DFT results

Q: What does Boltzmann equation in r2SCAN+U, with Ga's mass set to 27 give for MoGaO3 (space group P63/mmc, #194) (temperature: 300, grain: 20, mass of: Ga, mass: 27.0) (remark: without scattering by spins)?
A: The mean lattice thermal conductivity at 300 K by the Boltzmann equation in r2SCAN+U, with one element's mass changed is 51.08 W/(m K), the lattice thermal conductivity in its best direction at 300 K by the Boltzmann equation in r2SCAN+U, with one element's mass changed is 56.81 W/(m K), the lattice thermal conductivity in its worst direction at 300 K by the Boltzmann equation in r2SCAN+U, with one element's mass changed is 39.62 W/(m K), the ratio of the best direction's lattice thermal conductivity to the worst's at 300 K by the Boltzmann equation in r2SCAN+U, with one element's mass changed is 1.43, the mean lattice thermal conductivity with one isotope of each element at 300 K by the Boltzmann equation in r2SCAN+U, with one element's mass changed is 54.03 W/(m K) and the lattice thermal conductivity along a at 300 K by the Boltzmann equation in r2SCAN+U, with one element's mass changed is 56.81 W/(m K).